{"formula": "bare monoclinic HfO2(001)", "case": "surface Hf atom (bonded to 4 O, and to 2 F of the adsorbate; 0.9 Å below the adsorbate-free surface's top heavy atom) beside reacted NF3 (split into N (on O) and 3 × F (on Hf)), coverage 0.95 per nm²", "xc": "r2SCAN+rVV10", "remark": "the surface is metastable, as it has a lower form; other products may be lower", "shortest bond length Hf-O [Å]": 1.95, "longest bond length Hf-O [Å]": 2.16, "shortest bond length Hf-F (to the adsorbate) [Å]": 2.11, "longest bond length Hf-F (to the adsorbate) [Å]": 2.17}
{"formula": "amorphous In2O3", "case": "O atom (bonded to 4 In; 3.84 Å from the defect) at interstitial H (charge -1; as a hydroxyl; nearest metals In at 2.5 Å, In at 2.6 Å, In at 2.8 Å, In at 2.9 Å and In at 3.0 Å)", "xc": "LAK on r2SCAN geometries", "remark": "such values missed their lab check; a learned potential made the glass; it may ionize in a larger cell; metals trap two of the electrons, and in HSE06 such forms are almost never as stable as charge +1; includes a lasting rearrangement of the glass", "quadrupole coupling C_Q of ¹⁷O [MHz]": -1.61}
{"formula": "clean anatase TiO2(101)", "case": "F atom (bonded to B, and to Ti of the surface) of intact adsorbed BF3, coverage 0.86 × 10¹⁴ cm⁻²", "xc": "r2SCAN on r2SCAN+rVV10 geometries", "Bader charge of F (ground state) [e]": -0.78, "Bader charge of F (with the core hole, counting its charge) [e]": -0.02, "adsorbate's gain of Bader electrons with the core hole (which overstates the charge transfer)": 0.19}
{"formula": "H out-diffusion at the Co/Si-terminated CoSi2(110) surface", "case": "hydrogen at 1.2 atoms per nm², moving from its lowest energy minimum at depths of 2.15 to 4.3 Å to its lowest at depths up to 2.15 Å", "xc": "r2SCAN+rVV10 on rescaled rev-vdW-DF2 geometries", "remark": "not checked against measurements; not the effective barrier, as the route passes a lower minimum that would trap the atom", "energy of the saddle point relative to the starting site (without zero-point energy) [eV]": 0.21}
{"formula": "cubic BAs", "sg": "F-43m", "case": "Nb on B's site", "xc": "DFT (r2SCAN)", "remark": "the spin is unsure", "unpaired electrons (charge +2)": 0.0, "unpaired electrons (charge +1)": 1, "unpaired electrons (charge -1)": 1, "unpaired electrons (charge -2)": 0.0, "local moment on the Nb atom (charge +1, in its PAW sphere) [μB]": 0.35, "local moment on the Nb atom (charge -1, in its PAW sphere) [μB]": 0.28}
{"formula": "initially clean Al(100) surface with O at a coverage of 6.3 × 10¹⁴ cm⁻²", "case": "recoil ejection of O from the surface, outermost O atom with 3 O-Al bonds to the surface, 11.14 eV recoil along the outward surface normal, 1.27 nm² cell, 0 K, single trajectory", "xc": "r2SCAN molecular dynamics", "kinetic energy of the O along the normal (at 53.33 fs) [eV]": 1.46, "kinetic energy of the O along the normal (at 66.39 fs) [eV]": 1.29}
{"formula": "β-Si3N4", "case": "Os substituting for Si, charge -1, spin 1/2, about Cs symmetry, nucleus: Si with 4 N at 1.67 to 1.78 Å, 2.71 Å from the atom with the most spin", "xc": "hybrid DFT (HSE06)", "net spin on the atom (in its Voronoi cell) [electrons]": 0.003, "net p spin on the atom (in its PAW sphere) [electrons]": 0.002}
{"formula": "a shorted capacitor of tetragonal (P4mm) BaTiO3 (001) on SrO-ended SrRuO3(001) and under SrO-ended SrVO3(001)", "case": "17 cation planes thick, ending in TiO2, cubic perovskite SrRuO3 and cubic perovskite SrVO3 strained to fit the film, abrupt single-domain model, polarized away from the top interface, reached by spontaneous reversal from the opposite polarity, planes counted from the interface that the polarization points away from", "xc": "r2SCAN+rVV10", "remark": "not checked against measurements", "mean cation Bader charge in cation plane 1 [e]": 2.30, "mean cation Bader charge in cation plane 2 [e]": 1.56, "mean cation Bader charge in cation plane 3 [e]": 2.29, "mean cation Bader charge in cation plane 4 [e]": 1.56, "mean cation Bader charge in cation plane 5 [e]": 2.29, "mean cation Bader charge in cation plane 6 [e]": 1.56}